Simulation summary

compound  symmetry  system  method  remark  result
Pb₃Ge₇  I4̄m2, No. 119  -  r2SCAN  -  D(E) averaged from about 0.2 eV below to about 0.2 eV above E_F 0.397 states/eV per atom
Y₃C₂  R3̄m, No. 166  -  PBEsol  -  D(E) averaged from about 0.2 eV below to about 0.2 eV above E_F 0.377 states/eV per atom
GaNiZr  P6̄2m, No. 189  -  PBEsol  -  D(E) averaged from about 0.2 eV below to about 0.2 eV above E_F 0.404 states/eV per atom
TaW2S6  Cm  -1.6% uniaxial strain along [010]  rev-vdW-DF2  -  D(E) averaged from about 0.2 eV below to about 0.2 eV above E_F 0.335 states/eV per atom; ΔE vs. the undeformed cell 3.329 meV per atom; uniaxial stress σ (positive in tension) -3.570 GPa
CdPd₂  P6₃/mmc, No. 194  -  PBEsol  -  D(E) averaged from about 0.2 eV below to about 0.2 eV above E_F 0.346 states/eV per atom
Zn₃RuY₃Ge₂  P6̄2m, No. 189  -  r2SCAN+SOC  -  D(E) averaged from about 0.2 eV below to about 0.2 eV above E_F 0.452 states/eV per atom
In₂Co  Fm3̄m, No. 225  using the PdIn₂ cell parameters  OFR2  -  D(E) averaged from about 0.2 eV below to about 0.2 eV above E_F 0.894 states/eV per atom; Fermi-surface average of v_F 4.693 10⁵ m/s; spin polarization near the Fermi level -5.29 %; largest on-site spin moment 0.124 Bohr magnetons
NbTiN₂  P4/mmm, No. 123  +1.6% biaxial (001) strain at constant perpendicular cell length  LDA  -  D(E) averaged from about 0.2 eV below to about 0.2 eV above E_F 0.491 states/eV per atom; Fermi-surface average of v_F 7.548 10⁵ m/s; average in-plane stress (σ_xx + σ_yy)/2 (tensile > 0) 12.36 GPa
MoW₃Nb  Fmm2, No. 42  4 GPa  r2SCAN  -  D(E) averaged from about 0.2 eV below to about 0.2 eV above E_F 0.411 states/eV per atom
BiSnAu  I4mm, No. 107  -  r2SCAN  -  D(E) averaged from about 0.2 eV below to about 0.2 eV above E_F 0.388 states/eV per atom; Fermi-surface average of v_F 9.273 10⁵ m/s
TiMn2Te6  C2/m  +4.5% shear strain between [010] and [001]  rev-vdW-DF2  -  D(E) averaged from about 0.2 eV below to about 0.2 eV above E_F 0.572 states/eV per atom; spin polarization near the Fermi level -46.52 %; largest on-site spin moment 2.662 Bohr magnetons; ΔE vs. the undeformed cell 2.905 meV per atom; shear stress 0.796 GPa
GaAl2BP4  Imm2  -  PBEsol  -  D(E) averaged from about 0.2 eV below to about 0.2 eV above E_F 0.309 states/eV per atom
half-Heusler BiPdEr  -  -  PBEsol  -  D(E) averaged from about 0.2 eV below to about 0.2 eV above E_F 2.854 states/eV per atom; Fermi-surface average of v_F 0.702 10⁵ m/s; spin polarization near the Fermi level -90.68 %; largest on-site spin moment 2.572 Bohr magnetons
In3GaNAs3  R3m  at 2 GPa  LDA  -  D(E) averaged from about 0.2 eV below to about 0.2 eV above E_F 0.129 states/eV per atom
Ru4CuAl5  P4/mmm  +3% uniaxial strain along [100], other dimensions held  PBEsol  -  D(E) averaged from about 0.2 eV below to about 0.2 eV above E_F 0.618 states/eV per atom; ΔE vs. the undeformed cell 9.444 meV per atom; uniaxial stress σ (positive in tension) 7.858 GPa
Cd2WMoN4  P-6m2  -  PBEsol  -  D(E) averaged from about 0.2 eV below to about 0.2 eV above E_F 0.137 states/eV per atom
MnCrSe₄  C2/m, No. 12  -  SOGGA  -  D(E) averaged from about 0.2 eV below to about 0.2 eV above E_F 0.383 states/eV per atom; spin polarization near the Fermi level 55.77 %; largest on-site spin moment 3.002 Bohr magnetons
Ir₂MoCd  P4/mmm, No. 123  -  HSE06  -  D(E) averaged from about 0.2 eV below to about 0.2 eV above E_F 0.407 states/eV per atom; Fermi-surface average of v_F 7.772 10⁵ m/s
W  -  -  LDA  -  D(E) averaged from about 0.2 eV below to about 0.2 eV above E_F 0.484 states/eV per atom; Fermi-surface average of v_F 7.992 10⁵ m/s
TaTi₅Sb₂  P4̄m2, No. 115  -  MS2  doubtful: the average over energy may be far from the value at the Fermi level itself, and can even change the other way  D(E) averaged from about 0.2 eV below to about 0.2 eV above E_F 1.522 states/eV per atom
TiTaV2C4  C2/m  on the lattice of HfTaV2C4  OFR2  -  D(E) averaged from about 0.2 eV below to about 0.2 eV above E_F 0.498 states/eV per atom
SrCaMg2Ag4  Pmm2  +2.4% biaxial strain in the (010) plane, other dimensions held  AM05  -  D(E) averaged from about 0.2 eV below to about 0.2 eV above E_F 0.468 states/eV per atom
ZnZrMg  P4/nmm, No. 129  [100]–[001] shear strain: +3%  BLYP  -  D(E) averaged from about 0.2 eV below to about 0.2 eV above E_F 0.619 states/eV per atom; ΔE vs. the undeformed cell 2.436 meV per atom; shear stress 1.256 GPa
PdFe₂Mn₃  P3m1, No. 156  using the Mn₃Fe₂Ni cell parameters  PBEsol  -  D(E) averaged from about 0.2 eV below to about 0.2 eV above E_F 1.228 states/eV per atom; spin polarization near the Fermi level -11.51 %; G_Hill 169.0 GPa; Young's modulus (Voigt–Reuss–Hill average) 439.1 GPa; elastic stiffness constant C11 689.4 GPa; elastic stiffness constant C12 273.6 GPa